Calculated properties

When Nb2Ni2Ir (P4/mbm) is calculated with r²SCAN, the mean Bader charge (Nb) is 1.40 e, the mean Bader charge (Ni) is -0.81 e and the mean Bader charge (Ir) is -1.18 e.
We ran r²SCAN on LaYNi3 (Cmcm) and found that its mean Bader charge (La) is 1.40 e, its mean Bader charge (Y) is 1.51 e and its mean Bader charge (Ni) is -0.97 e.
We ran r2SCAN+U+rVV10 on RbK2MnCl6 (P2_1/c) and found that its mean Bader charge (Rb) is 0.86 e, its mean Bader charge (K) is 0.87 e, its mean Bader charge (Mn) is 1.63 e and its mean Bader charge (Cl) is -0.70 e.
When Ca3Cu (Pnma) is calculated with r²SCAN, the mean Bader charge (Ca) is 1.02 e and the mean Bader charge (Cu) is -3.07 e.
We ran r²SCAN on SrCa3Au4 (P4/mmm) and found that its mean Bader charge (Sr) is 1.34 e, its mean Bader charge (Ca) is 1.39 e and its mean Bader charge (Au) is -1.38 e.
When CaHfBi (P4/nmm) is calculated with r2SCAN+rVV10, the mean Bader charge (Ca) is 1.33 e, the mean Bader charge (Hf) is 0.45 e and the mean Bader charge (Bi) is -1.78 e.
We ran r²SCAN on Ba2LuBiO6 (R-3) and found that its mean Bader charge (Ba) is 1.59 e, its mean Bader charge (Lu) is 2.19 e, its mean Bader charge (Bi) is 2.60 e and its mean Bader charge (O) is -1.33 e.
When HfAuZn2 (Cmcm) is calculated with r²SCAN, the mean Bader charge (Hf) is 1.51 e, the mean Bader charge (Au) is -1.29 e and the mean Bader charge (Zn) is -0.11 e.